DFT results

Crystal & Space group & Case & Functional & Remark & Result \\
\hline
α-cristobalite SiO$_{2}$(101) at a hydroxyl coverage of 4.9 nm⁻² (one OH per silanol Si) & - & reaction O-SnI3* + H2O → O-SnI2(OH)* + HI (co-reactant's ligand exchange; following O-H* + SnI4 → O-SnI3* + HI; the grafted Sn is bonded to one O of the surface), lateral cell size 1.63 nm² & HSE06-D3(BJ)//r2SCAN+rVV10 with a ωB97M-V cluster correction & r2SCAN+rVV10 missed its lab check on barriers; the saddle may be that of another motion & activation barrier (from the adsorbed state) 1.24 eV; transition-state energy (relative to the separated reactants) 0.45 eV; reverse barrier (from an intermediate) 0.27 eV; overall barrier (largest rise from any state to a later one, desorption included) 1.52 eV \\
H/Si(110) (H-capped everywhere but the reacting site) & - & band of the antisymmetric Si-Cl stretch of Cl bonded to Si (2 modes per cell) at the reacting site after the step SiCl4(g) → SiCl3* + Cl* (at two bonded surface atoms (bare Si and bare Si)), A$_{cell}$ = 1.3 nm² & rev-vdW-DF2 & not checked against measurements; the product may have lower forms & infrared intensity (per cell, field normal to the surface) 0.1 km/mol \\
Si$_{3}$N$_{4}$ (amorphous, surface NH$_{2}$: 4.3 nm⁻², surface NH: 4.3 nm⁻²) & - & etch step (*N)2SiF2 + HF(g) + NH3(g) → (*N)SiF3 + *NH + NH3(g) (HF breaking the Si-N back bond, with NH3 as the proton's relay; once the site has reacted with 1 HF), at the Si atom initially bonded to two F (1.59, 1.60 Å) and two N (1.71, 1.73 Å), 1.71 Å bond cleaved, 1.16 nm² surface cell & RPBE//r2SCAN+rVV10 & r2SCAN+rVV10 missed its lab check on barriers; a lower path may exist; its edge-sharing tetrahedra may be unusually reactive; one patch of a glass that a learned potential made; one site of one small amorphous model; the surface is metastable, as it has a lower form & activation barrier (from the adsorbed state) 1.13 eV; transition-state energy (relative to the separated reactants) 0.67 eV; reverse barrier (from the adsorbed products) 1.13 eV \\
monoclinic Al$_{7}$BN$_{8}$ & Cm, monoclinic & Pd$_\text{B}$ defect, ordered phase of the alloy, optimal growth conditions for incorporation, chemical potentials of -0.13 eV (Pd) and -1.72 eV (B) relative to their elemental references & r2SCAN with HSE06 band edges & the host itself is unstable; the chemical potentials are unsure; not converged with the cell's size; the defect may not keep this charge in a larger cell; an unsure finite-size correction; not checked against measurements & formation energy with Fermi level at valence band top (charge +3) 1.35 eV \\
a-InZnO (In:Zn = 1:1) & - & Zn atom (bonded to 4 O; to 5 O without the defect; 3.40 Å from the defect) at an O vacancy (charge 0; the missing O was bonded to 3 In; nearest metals In at 2.0 Å, In at 2.3 Å, In at 2.6 Å, Zn at 3.2 Å and Zn at 3.3 Å) & HSE06 on r2SCAN geometries & such values missed their lab check; a learned potential made the glass; it may ionize in a larger cell & quadrupole coupling C_Q of ⁶⁷Zn 42.3 MHz \\
amorphous In-Ga oxide (In:Ga = 2:1) & - & Ga atom (neighbours O at 1.90, 1.91, 1.97 and 2.02 Å; H at 1.72 Å; nearest metal Ga at 3.11 Å; 1.72 Å from the defect) at an O vacancy with one H 4.4 Å away (charge +1; as H on metal; the missing O was bonded to 1 In and 2 Ga; the metals nearest to the vacant site are Ga at 2.1 Å, Ga at 2.5 Å, In at 2.7 Å, In at 3.1 Å and Ga at 3.2 Å) & r2SCAN meta-GGA & such values missed their lab check; a learned potential made the glass & quadrupole coupling C_Q of ⁷¹Ga 13.4 MHz; field-gradient asymmetry η 0.15 \\
SiHCl$_{3}$ on anatase TiO$_{2}$(101) with a fluorinated surface of 5.2 terminal F and 5.2 bridging F per nm² & - & molecularly adsorbed at 0.86 per nm² & HSE06-D3//r2SCAN+rVV10 & not checked against measurements & adsorption energy (negative if bound) -0.47 eV \\
bare Au(111) & - & ordered monolayer of the phosphonic acid C11H25O3P (R-PO(OH)2 → RPO3H* + ½ H2, R = undecyl), 3.43 molecules per nm², 1 per cell & rev-vdW-DF2 & not checked against measurements; without the herringbone reconstruction & reaction energy per molecule (from the uncoated surface and the gas, negative if favourable) -1.24 eV; reaction energy per area (from the uncoated surface and the gas, negative if favourable) -4.3 eV/nm²; work function of the uncoated surface 5.46 eV \\
reaction Al(EtCp)I* → Al(EtCp)* + I* on Al/Ir-terminated IrAl(110) & - & - & harmonic transition-state theory on r2SCAN+rVV10//rev-vdW-DF2 & the same calculation in rev-vdW-DF2 missed its lab check on barriers; an adsorbate's ring lies on the surface, and has nearly left its metal; the barrier may be far too high, as the path may not begin at the reactant's lowest pose; no saddle, as the path falls straight to the products & log10 of the forward rate constant in s⁻¹ (200 °C) 6.7; log10 of the forward rate constant in s⁻¹ (300 °C) 8.0; log10 of the forward rate constant in s⁻¹ (400 °C) 9.0 \\
GaAs(100)-(2×2), ending in As-S pairs & - & recoil ejection of Ga from the surface, outward kick perpendicular to the surface on the Ga atom (3 Ga-As plus 1 Ga-S surface bonds, 1.50 Å below the top atom), 1.28 nm² supercell at 0 K, one trajectory after 9.38 eV recoil & r2SCAN molecular dynamics & - & force pulling the Ga back (at 94.31 fs) 0.95 eV/Å; force pulling the Ga back (at 111.55 fs) 1.02 eV/Å; force pulling the Ga back (at 130.16 fs) 1.03 eV/Å; force pulling the Ga back (at 150.33 fs) 0.93 eV/Å; force pulling the Ga back (at 172.22 fs) 0.65 eV/Å; force pulling the Ga back (at 195.6 fs) 0.38 eV/Å \\
near-interfacial V_O in a stack of nitrided SiO$_{2}$ on the polar basal planes of 4H-SiC & - & 0.6 Å into the amorphous SiO2 from interface 2, the C face, (000-1), of 4H-SiC against nitrided SiO2, total charge 0, reaction: Si-C + H2O → Si-OH + H-C & HISS + transition-state theory with a kT/h prefactor & one path at one site in one model; an end point may not be fully relaxed; may include a change elsewhere in the stack; not checked against measurements & log10 of the zero-point-corrected reverse rate per second (at 125 °C) -14.8; log10 of the zero-point-corrected reverse rate per second (at 400 °C) -3.2 \\
Pd in place of one Mo atom 1.7 Å below the Si-terminated hexagonal MoSi2(10-11) surface & - & - & RPBE on rescaled rev-vdW-DF2 geometries & the same calculation in rev-vdW-DF2 missed its lab check on pure metals & substitution energy (Pd taken from solid Pd, Mo returned to solid Mo) 0.67 eV; segregation energy (from the like site 4.6 Å deep, negative if this site is favored) -0.71 eV \\
gas-phase reaction SiHCl$_{2}$OH + H$_{2}$O → SiCl$_{2}$(OH)$_{2}$ + H$_{2}$ & - & - & PW6B95-D3(BJ)//ωB97X-D3(BJ) & the same calculation in ωB97M-V missed its lab check on activation energies & activation enthalpy at 298 K (from separated reactants, singlet path) 128.5 kJ/mol \\
perovskite CaTiO$_{3}$ with 1 In substituting for Ti and 1 H interstitial per 8 formula units & - & lowest-energy configuration found, zero stress, space group P1, pseudocubic axes with a ≤ b ≤ c & PBEsol on r2SCAN+rVV10 geometries & not checked against measurements & mean Born effective charge of In along a 3.93 e; mean Born effective charge of In along b 4.01 e; mean Born effective charge of In along c 4.05 e; mean Born effective charge of O along a -2.85 e; mean Born effective charge of O along b -2.79 e; mean Born effective charge of O along c -2.75 e \\
Mg_6 on ML 1T-PtSe$_{2}$ & - & - & r2SCAN+rVV10 & this method missed its lab check; reactions weren't searched for, so a lower one may exist & energy of a form that breaks surface bonds, relative to the lowest intact form -8.07 eV \\
bond cleavage in HCOOH* to yield COOH* and H* on Rh(111) with an acetylacetonate adlayer of 1.3 ligands nm⁻² & - & 1.57 nm² cell, acac: acetylacetonate & harmonic transition-state theory on rev-vdW-DF2 & this method missed its lab check on clean surfaces' barriers; any barrier to entering the layer is left out & log10 of the reaction probability per collision from the gas (300 °C, if the layer doesn't block it) -0.7 \\
breaking of the silicon–oxygen bond of Si(OSiH$_{3}$)(OH)$_{2}$-OH, a cluster mimicking SiO$_{2}$, by the F⁻ anion with the NH$_{4}$⁺ cation in water & - & 3 additional explicit water molecules, 1 M preassociated etchant, associative pathway & ωB97M-V/SMD//B3LYP-D4 & this method missed its lab check & Gibbs energy of the reactant complex relative to the separated reactants (25 °C) 10.9 kJ/mol; Gibbs energy of the first transition state relative to the separated reactants (Si-F forms, 25 °C) 40.2 kJ/mol; Gibbs energy of the first intermediate relative to the separated reactants (adduct, 25 °C) 19.5 kJ/mol; Gibbs energy of the second transition state relative to the separated reactants (2 H transfers, 25 °C) 51.3 kJ/mol; Gibbs energy of the second intermediate relative to the separated reactants (adduct, 25 °C) 46.8 kJ/mol; Gibbs energy of the third transition state relative to the separated reactants (Si-O breaks and H transfer, 25 °C) 52.6 kJ/mol \\
H-covered Ge(111) with one adatom bound to each topmost Ge & - & etch step (*Ge)GeH(OH)2 + HCl(g) → *GeH + GeHCl(OH)2(g) (HCl breaking the last Ge-Ge back bond), 1.25 nm² slab model & rev-vdW-DF2//r2SCAN+rVV10 & r2SCAN+rVV10 missed its lab check on barriers & activation barrier (from the adsorbed state) 1.38 eV; transition-state energy (relative to the separated reactants) 1.00 eV; reverse barrier (from the adsorbed products) 1.31 eV \\
reaction Al(CH3)3* → Al(CH3)2* + CH3* on Al-terminated γ-TiAl(110) precovered with 8.8 Cl per nm² & - & lateral cell area: 1.37 nm² & harmonic transition-state theory on optB88-vdW//rev-vdW-DF2 & the same calculation in rev-vdW-DF2 missed its lab check on clean surfaces' barriers; the layer has a lower arrangement that the search missed; the surface itself rearranges; counts from the reactant's rearranged layer; the search may have missed a lower arrangement of the layer; may include a further rebuilding of the surface; the layer is metastable; any barrier to entering the layer is left out & log10 of the reaction probability per collision from the gas (300 °C, if the layer doesn't block it) -2.3 \\
the aqueous cleavage of the Zn-O bond of Zn(OH)(H2O)2-OGa(OH)2(H2O) (a cluster model of an oxide of In, Ga, Zn or Sn, such as IGZO or ITO) by HCl & - & 3 further explicit waters, etchant at 1 mol/L, its parts already together, a path on which the metal first binds the new group & ωB97M-V/SMD//B3LYP-D4 & this method missed its lab check; includes the metal's uptake of water; the metal may hold too few waters; forms with a further bridge, which can be much lower, were left out & Gibbs energy of the reactant complex relative to the separated reactants (25 °C) -76.1 kJ/mol \\
ZrSi2 & Cmcm & Ni migration by the vacancy mechanism, on Zr's site, paired with a vacancy of Zr, axes c < a < b & r2SCAN meta-GGA & not checked against measurements; activation energies built on it missed their lab check & migration barrier (along [100]) 3.72 eV; upper bound on the migration barrier (within the (010) plane) 3.99 eV; upper bound on the migration barrier (in all three dimensions) 5.02 eV; top of the highest hop in which the guest moves (above the lowest guest-vacancy pair) 2.02 eV \\
bare TaC(100) & - & recoil ejection of Ta from the surface, kick along the outward normal to the Ta atom, which has 5 Ta-C bonds to the surface and lies 0.18 Å below the highest atom, 0.79 nm² cell at 0 K & r2SCAN meta-GGA & not checked against measurements & frozen-atom removal energy (to take neutral Ta far away with every atom frozen) 12.87 eV \\
amorphous In-Ga oxide (In:Ga = 1:2) & - & Ga atom (bonded to 4 O; 3.72 Å from the defect) at interstitial H (charge +1; as a hydroxyl; nearest metals Ga at 2.6 Å, Ga at 2.6 Å, Ga at 2.7 Å, Ga at 3.1 Å and In at 3.3 Å) & r2SCAN meta-GGA & such values missed their lab check; a learned potential made the glass; includes a lasting rearrangement of the glass; the sign means little, as η is near 1 & quadrupole coupling C_Q of ⁷¹Ga -24.3 MHz; field-gradient asymmetry η 0.95 \\
F interstitial in a stack of amorphous HfO$_{2}$ between two TiN(001) electrodes & - & depth in electrode 2.2 Å (from interface 1), sheet density 8.6×10¹³ cm⁻² & LAK & one site in one model; the defect moves or rebonds away from this site; only metastable here & Bader charge of the F atom -0.88 e \\